Computed values

At the HSE06 on r²SCAN geometries level, an In atom (neighbours O at 2.08, 2.10, 2.13, 2.15 and 2.16 Å; nearest metal Zn at 2.94 Å; 4.05 Å from the defect) at interstitial H (charge 0; as H on metal; nearest metals Zn at 1.6 Å, In at 2.0 Å, Zn at 2.5 Å, Zn at 2.7 Å and Ga at 3.0 Å) in glassy InGaZnO₄ (remark: a learned potential made the glass; the structure isn't a minimum in HSE06; this form is never the stable one in HSE06) shows a net s spin on the atom (in its PAW sphere) of -0.001 electrons, a net p spin on the atom (in its PAW sphere) of 0.000 electrons and a net d spin on the atom (in its PAW sphere) of 0.000 electrons.